{"formula": "F⁻-mediated splitting of GeH3-SiH3 (SiGe model cluster) at its Ge–Si bond under aqueous conditions", "case": "direct mechanism with no adduct intermediate, 3 additional explicit waters, etchant concentration 1 mol/L", "xc": "r²SCAN-D4/SMD//B3LYP-D4", "remark": "this method missed its lab check", "Gibbs free energy of the reactant complex relative to the separated reactants at 25 °C [kJ mol⁻¹]": 32.7, "Gibbs energy of the first intermediate relative to the separated reactants (with the bond broken and a new group on the center, 25 °C) [kJ/mol]": 164.2, "ΔG(IM2) relative to isolated reactants (bond cleaved, new group on central atom, T = 25 °C) [kJ mol⁻¹]": 154.7, "free energy of the H-transfer transition state TS3 relative to the isolated reactants at 25 °C [kJ mol⁻¹]": 154.2, "ΔGPC relative to isolated reactants (T = 25 °C) [kJ mol⁻¹]": 46.6}
{"formula": "the aqueous oxidation of the Si-H bond of Si(OSiH3)3-H (a cluster model of silicon's native oxide) by HOCl", "case": "3 further explicit waters, etchant at 1 mol/L, multistep oxidation", "xc": "ωB97M-V/SMD//B3LYP-D4", "remark": "this method missed its lab check", "Gibbs free energy of the reactant complex relative to the separated reactants at 25 °C [kJ mol⁻¹]": 33.5, "ΔG(INT) vs. separated reactants (adduct, 25 °C) [kJ mol⁻¹]": 76.5, "Gibbs energy of the second transition state relative to the separated reactants (H-O forms, Si-H breaks and O-Cl breaks, 25 °C) [kJ/mol]": 123.8, "ΔGPC relative to isolated reactants (T = 25 °C) [kJ mol⁻¹]": -356.4}
{"formula": "the aqueous cleavage of the Ge-Si bond of Ge(OSiH3)3-SiH3 (a cluster model of SiGe under its native oxide) by HF", "case": "3 further explicit waters, etchant at 1 mol/L, direct path with no adduct", "xc": "r²SCAN-D4/SMD//B3LYP-D4", "remark": "this method missed its lab check", "Gibbs free energy of the reactant complex relative to the separated reactants at 25 °C [kJ mol⁻¹]": 25.7, "G_rel of the TS (Ge–F formation + Ge–Si scission + 4 H transfers, 25 °C, zero at isolated reactants) [kJ mol⁻¹]": 168.1, "ΔGPC relative to isolated reactants (T = 25 °C) [kJ mol⁻¹]": 2.3}
{"formula": "splitting of the silicon model compound Si(SiH3)F2-SiH3 at the Si-Si bond by the HF2⁻ anion in water", "case": "3 additional explicit H₂O, etchant at 1 mol L⁻¹, associative reaction path", "xc": "r²SCAN-D4/SMD//B3LYP-D4", "remark": "this method missed its lab check", "Gibbs free energy of the reactant complex relative to the separated reactants at 25 °C [kJ mol⁻¹]": 19.8, "ΔG for forming the first intermediate, an adduct, from the separate reactants at 25 °C [kJ mol⁻¹]": -4.0, "Gibbs free energy of TS2 (Si–F bond formation with H transfer) relative to the separated reactants at 25 °C [kJ mol⁻¹]": 24.2, "G(INT2, adduct) − G(separated reactants) at 25 °C [kJ mol⁻¹]": 14.3, "Gibbs energy of the third transition state relative to the separated reactants (Si-Si breaks, 25 °C) [kJ/mol]": 54.9, "Gibbs energy at 25 °C of the third reaction intermediate (bond broken, new group bonded to the center) minus that of the separated reactants [kJ mol⁻¹]": 20.7}
{"formula": "Si–O bond cleavage in Si(OSiH3)2F-OSiH3 (a cluster model of SiO2) by H3PO4 in aqueous solution", "case": "3 additional explicit H₂O, etchant at 1 mol L⁻¹, associative reaction path", "xc": "ωB97M-V/SMD//B3LYP-D4", "remark": "this method missed its lab check", "Gibbs free energy of the reactant complex relative to the separated reactants at 25 °C [kJ mol⁻¹]": 29.6, "Gibbs energy of activation Δ‡G for TS1 measured from the isolated reactants (formation of the Si-O bond, 25 °C) [kJ mol⁻¹]": 50.5, "ΔG for forming the first intermediate, an adduct, from the separate reactants at 25 °C [kJ mol⁻¹]": 42.4, "G(INT2, adduct) − G(separated reactants) at 25 °C [kJ mol⁻¹]": 57.1, "ΔGPC relative to isolated reactants (T = 25 °C) [kJ mol⁻¹]": 35.8}
{"formula": "aqueous cleavage of the Ge-Si bond of GeH-Si at a corner of a ten-atom cage cut from silicon and capped with H, as on a (111) face, with Si elsewhere (a cluster model of SiGe) by HF", "case": "direct mechanism with no adduct intermediate, 3 additional explicit waters, etchant concentration 1 mol/L", "xc": "LC-ωPBE-D3(BJ)/SMD//B3LYP-D4", "remark": "this method missed its lab check", "Gibbs free energy of the reactant complex relative to the separated reactants at 25 °C [kJ mol⁻¹]": 27.1, "G(TS) − G(separated reactants) at 25 °C for forming Ge-F, breaking Ge-Si and transferring H [kJ mol⁻¹]": 198.6, "ΔGPC relative to isolated reactants (T = 25 °C) [kJ mol⁻¹]": 53.4}
{"formula": "aqueous oxidation of the Ge-H bond of GeH(GeH3)2-H (a cluster model of germanium) by H2O2 with H3O⁺", "case": "concerted oxidation pathway, 3 extra explicit waters, 1 mol L⁻¹ pre-associated etchant", "xc": "LC-ωPBE-D3(BJ)/SMD//B3LYP-D4", "remark": "this method missed its lab check", "Gibbs free energy of the reactant complex relative to the separated reactants at 25 °C [kJ mol⁻¹]": 16.2, "Gibbs energy of the transition state relative to the separated reactants (Ge-O forms, H-O forms, Ge-H breaks, O-O breaks and H transfer, 25 °C) [kJ/mol]": 141.2, "ΔGPC relative to isolated reactants (T = 25 °C) [kJ mol⁻¹]": -357.5}
{"formula": "Si-N bond breaking by OH⁻(aq) in SiCN modeled as a Si(NH2)3-NHSi(CH3)3 cluster", "case": "3 additional explicit H₂O, etchant at 1 mol L⁻¹, associative reaction path", "xc": "ωB97M-V/SMD//B3LYP-D4", "remark": "this method missed its lab check", "Gibbs free energy of the reactant complex relative to the separated reactants at 25 °C [kJ mol⁻¹]": 27.1, "Gibbs energy of activation Δ‡G for TS1 measured from the isolated reactants (formation of the Si-O bond, 25 °C) [kJ mol⁻¹]": 71.5, "ΔG for forming the first intermediate, an adduct, from the separate reactants at 25 °C [kJ mol⁻¹]": 47.5, "ΔG‡(TS2, H transfer) measured from the separated reactants at 25 °C [kJ mol⁻¹]": 69.0, "G(INT2, adduct) − G(separated reactants) at 25 °C [kJ mol⁻¹]": 48.3, "ΔGPC relative to isolated reactants (T = 25 °C) [kJ mol⁻¹]": -13.6}
{"formula": "F⁻-mediated splitting of Si(OSiH3)2F-OSiH3 (SiO2 model cluster) at its Si–O bond under aqueous conditions", "case": "3 additional explicit H₂O, etchant at 1 mol L⁻¹, associative reaction path", "xc": "PBE0-D3(BJ)/SMD//B3LYP-D4", "remark": "this method missed its lab check", "Gibbs free energy of the reactant complex relative to the separated reactants at 25 °C [kJ mol⁻¹]": 29.7, "Gibbs energy of activation Δ‡G for TS1 measured from the isolated reactants (formation of the Si-F bond, 25 °C) [kJ mol⁻¹]": 42.2, "ΔG for forming the first intermediate, an adduct, from the separate reactants at 25 °C [kJ mol⁻¹]": 12.7, "G(TS2) − ΣG(isolated reactants) for the Si–O bond-forming step at 25 °C [kJ mol⁻¹]": 47.7, "G(INT2, adduct) − G(separated reactants) at 25 °C [kJ mol⁻¹]": 47.8, "relative free energy of TS3 (3 H transfers, 25 °C, isolated reactants = 0) [kJ mol⁻¹]": 82.0}
{"formula": "the aqueous cleavage of the Ge-H bond of GeH3-H by water", "case": "3 further explicit waters, in pure water, direct path with no adduct", "xc": "PBE0-D3(BJ)/SMD//B3LYP-D4", "remark": "this method missed its lab check", "Gibbs free energy of the reactant complex relative to the separated reactants at 25 °C [kJ mol⁻¹]": 17.0, "ΔG(separated reactants → TS) at 25 °C for Ge–H rupture accompanied by Ge–O formation and 4 H transfers [kJ mol⁻¹]": 175.0, "ΔGPC relative to isolated reactants (T = 25 °C) [kJ mol⁻¹]": 20.7}
{"formula": "aqueous cleavage of the Si-As bond of SiH2(OH)-AsH2 (a cluster model of arsenic-doped silicon) by F⁻", "case": "3 additional explicit H₂O, etchant at 1 mol L⁻¹, associative reaction path", "xc": "LC-ωPBE-D3(BJ)/SMD//B3LYP-D4", "remark": "this method missed its lab check", "Gibbs free energy of the reactant complex relative to the separated reactants at 25 °C [kJ mol⁻¹]": 24.5, "Gibbs energy of activation Δ‡G for TS1 measured from the isolated reactants (formation of the Si-F bond, 25 °C) [kJ mol⁻¹]": 51.8, "ΔG for forming the first intermediate, an adduct, from the separate reactants at 25 °C [kJ mol⁻¹]": 34.3, "Gibbs energy at 25 °C of the second transition state, where the silicon–arsenic bond breaks, referenced to infinitely separated reactants [kJ mol⁻¹]": 45.5, "ΔG(IM2) relative to isolated reactants (bond cleaved, new group on central atom, T = 25 °C) [kJ mol⁻¹]": 36.2, "free energy of the H-transfer transition state TS3 relative to the isolated reactants at 25 °C [kJ mol⁻¹]": 38.0}
{"formula": "aqueous cleavage of the Si-O bond of SiF-O at a corner of the cage Si4O6, whose other corners bear H (a cluster model of SiO2) by HF with H3O⁺", "case": "explicit solvation by 3 extra waters, 1 molar etchant in preassociated form, associative channel", "xc": "LC-ωPBE-D3(BJ)/SMD//B3LYP-D4", "remark": "this method missed its lab check", "Gibbs free energy of the reactant complex relative to the separated reactants at 25 °C [kJ mol⁻¹]": 37.4, "Gibbs free energy of the first transition state (Si-F bond formation and H transfer) relative to the separated reactants at 25 °C [kJ mol⁻¹]": 50.0, "ΔG(INT) vs. separated reactants (adduct, 25 °C) [kJ mol⁻¹]": 29.0, "ΔGPC relative to isolated reactants (T = 25 °C) [kJ mol⁻¹]": -49.2}